crystal  system  method  remark  result
amorphous indium-zinc oxide (1:3 In:Zn)  Zn atom (bonded to 4 O; 3.07 Å from the defect) at an O vacancy holding one H (charge -1; as H on metal; the missing O was bonded to 1 In and 3 Zn; nearest metals Zn at 1.9 Å, Zn at 2.0 Å, Zn at 2.1 Å, In at 2.2 Å and Zn at 3.1 Å)  HSE06 on r²SCAN geometries  such values missed their lab check; a learned potential made the glass; it may ionize in a larger cell; metals trap two of the electrons, and in HSE06 such forms are almost never as stable as charge +1  quadrupole coupling C_Q of ⁶⁷Zn 11.0 MHz
amorphous In-Ga-Zn oxide (In:Ga:Zn = 2:1:2)  Zn atom (bonded to 4 O at 1.96 to 2.00 Å), defect-free, quenched sample 6  LAK on r²SCAN geometries  such values missed their lab check; a learned potential made the glass  quadrupole coupling C_Q of ⁶⁷Zn 12.2 MHz
amorphous indium-zinc oxide (1:2 In:Zn)  Zn atom (bonded to 6 O at 2.00 to 2.36 Å), no defects, quench #3  r²SCAN with semicore states  such values missed their lab check; a learned potential made the glass; the sign means little, as η is near 1  quadrupole coupling C_Q of ⁶⁷Zn -10.8 MHz
amorphous Ga-Zn oxide (Ga:Zn = 1:5)  Zn atom (bonded to 4 O; 3.95 Å from the defect) at an O vacancy holding two H (charge +2; as one H on metal and a hydroxyl; the missing O was bonded to 1 Ga and 3 Zn; nearest metals Ga at 1.7 Å, Zn at 2.1 Å, Zn at 2.1 Å, Zn at 2.3 Å and Zn at 3.4 Å)  LAK on r²SCAN geometries  such values missed their lab check; a learned potential made the glass  quadrupole coupling C_Q of ⁶⁷Zn -21.0 MHz
amorphous gallium-zinc oxide (1:2 Ga:Zn)  Zn atom (bonded to 4 O; 3.59 Å from the defect) at an O vacancy holding one H (charge -1; as H on metal; the missing O was bonded to 1 Ga and 3 Zn; nearest metals Zn at 1.8 Å, Zn at 1.9 Å, Zn at 1.9 Å, Ga at 2.3 Å and Zn at 3.2 Å)  LAK on r²SCAN geometries  such values missed their lab check; a learned potential made the glass; metals trap two of the electrons, and in HSE06 such forms are almost never as stable as charge +1; the sign means little, as η is near 1  quadrupole coupling C_Q of ⁶⁷Zn 35.1 MHz
amorphous gallium-zinc oxide (2:1 Ga:Zn)  Zn atom (bonded to 4 O; 3.29 Å from the defect) at interstitial H (charge -1; as a hydroxyl; nearest metals Zn at 2.2 Å, Zn at 2.5 Å, Ga at 2.5 Å, Ga at 2.7 Å and Ga at 2.7 Å)  LAK on r²SCAN geometries  such values missed their lab check; a learned potential made the glass; the structure isn't a minimum in HSE06; metals trap two of the electrons; includes a lasting rearrangement of the glass  quadrupole coupling C_Q of ⁶⁷Zn 20.7 MHz
a-InGaZnO (In:Ga:Zn = 5:1:6)  Zn atom (neighbours O at 1.95, 2.01, 2.08, 2.09 and 2.33 Å; nearest metal Zn at 2.83 Å; 3.82 Å from the defect) at interstitial H (charge +1; as a hydroxyl; nearest metals In at 2.6 Å, Zn at 2.7 Å, In at 2.8 Å, In at 2.8 Å and Ga at 2.9 Å)  r2SCAN  such values missed their lab check; a learned potential made the glass  quadrupole coupling C_Q of ⁶⁷Zn 30.6 MHz; field-gradient asymmetry η 0.50
a-InGaZnO (In:Ga:Zn = 1:1:2)  Zn atom (with a share of the trapped electrons; neighbours O at 2.03, 2.04 and 2.04 Å; nearest metal In at 2.77 Å; 2.45 Å from the defect) at interstitial H (charge -1; as a hydroxyl; nearest metals Zn at 2.4 Å, Zn at 2.4 Å, Zn at 2.5 Å, Zn at 2.8 Å and In at 2.9 Å)  r2SCAN  such values missed their lab check; a learned potential made the glass; it may ionize in a larger cell; metals trap two of the electrons, and in HSE06 such forms are almost never as stable as charge +1; includes a lasting rearrangement of the glass; the sign means little, as η is near 1  quadrupole coupling C_Q of ⁶⁷Zn 13.8 MHz; field-gradient asymmetry η 0.96
amorphous gallium-zinc oxide (1:1 Ga:Zn)  Zn atom (bonded to 5 O; to 4 O without the defect; 2.84 Å from the defect) at interstitial H (charge -1; as a hydroxyl; nearest metals Ga at 2.5 Å, Zn at 2.6 Å, Zn at 2.8 Å, Zn at 2.8 Å and Ga at 3.1 Å)  LAK on r²SCAN geometries  such values missed their lab check; a learned potential made the glass; metals trap two of the electrons; includes a lasting rearrangement of the glass; the sign means little, as η is near 1  quadrupole coupling C_Q of ⁶⁷Zn 22.9 MHz
amorphous indium-zinc oxide (1:1 In:Zn)  Zn atom (bonded to 4 O at 1.90 to 2.02 Å), no defects, quench #7  LAK on r²SCAN geometries  such values missed their lab check; a learned potential made the glass  quadrupole coupling C_Q of ⁶⁷Zn 14.8 MHz
amorphous In-Ga-Zn oxide (In:Ga:Zn = 1:3:2)  Zn atom (bonded to 5 O; 3.46 Å from the defect) at interstitial H (charge -1; as H on metal; nearest metals Ga at 1.6 Å, Zn at 2.3 Å, Zn at 2.4 Å, Ga at 2.7 Å and Zn at 3.1 Å)  HSE06 on r²SCAN geometries  such values missed their lab check; a learned potential made the glass; usually not the lowest form at this charge  quadrupole coupling C_Q of ⁶⁷Zn -19.1 MHz
amorphous In-Ga-Zn oxide (In:Ga:Zn = 2:1:3)  Zn atom (bonded to 4 O; 2.66 Å from the defect) at interstitial H (charge +1; as a hydroxyl; nearest metals Ga at 2.4 Å, Zn at 2.6 Å, Zn at 2.7 Å, In at 2.7 Å and Ga at 3.0 Å)  LAK on r²SCAN geometries  such values missed their lab check; a learned potential made the glass  quadrupole coupling C_Q of ⁶⁷Zn -22.5 MHz
amorphous indium-zinc oxide (1:5 In:Zn)  Zn atom (bonded to 4 O; 3.31 Å from the defect) at an O vacancy (charge +2; the missing O was bonded to 2 In and 2 Zn; nearest metals Zn at 2.0 Å, In at 2.4 Å, Zn at 2.6 Å, In at 2.9 Å and Zn at 3.3 Å)  r2SCAN  such values missed their lab check; a learned potential made the glass  quadrupole coupling C_Q of ⁶⁷Zn 18.3 MHz; field-gradient asymmetry η 0.77
a-InGaZnO (In:Ga:Zn = 1:3:6)  Zn atom (bonded to 4 O at 1.90 to 2.10 Å), no defects, quench #8  r²SCAN with semicore states  such values missed their lab check; a learned potential made the glass  quadrupole coupling C_Q of ⁶⁷Zn -21.3 MHz
a-InGaZnO (In:Ga:Zn = 1:4:1)  Zn atom (bonded to 5 O; 3.81 Å from the defect) at an O vacancy holding two H (charge +2; as one H on metal and a hydroxyl; the missing O was bonded to 3 Ga and 1 Zn; nearest metals Ga at 1.8 Å, Ga at 2.0 Å, Ga at 2.4 Å, Zn at 2.7 Å and Ga at 3.5 Å)  LAK on r²SCAN geometries  such values missed their lab check; a learned potential made the glass; the sign means little, as η is near 1  quadrupole coupling C_Q of ⁶⁷Zn -11.1 MHz
a-InGaZnO (In:Ga:Zn = 1:1:4)  Zn atom (bonded to 4 O; 3.08 Å from the defect) at interstitial H (charge -1; as H on metal; nearest metals Zn at 1.6 Å, Zn at 1.7 Å, In at 2.9 Å, In at 2.9 Å and Zn at 3.0 Å)  r2SCAN  such values missed their lab check; a learned potential made the glass; usually not the lowest form at this charge  quadrupole coupling C_Q of ⁶⁷Zn -10.6 MHz; field-gradient asymmetry η 0.65
amorphous indium-zinc oxide (2:1 In:Zn)  Zn atom (bonded to 4 O; to 5 O without the defect; 3.48 Å from the defect) at an O vacancy holding two H (charge 0; as two H on metals; the missing O was bonded to 4 In; nearest metals In at 2.1 Å, In at 2.3 Å, In at 2.4 Å, In at 2.8 Å and Zn at 3.7 Å)  HSE06 on r²SCAN geometries  such values missed their lab check; a learned potential made the glass  quadrupole coupling C_Q of ⁶⁷Zn 30.3 MHz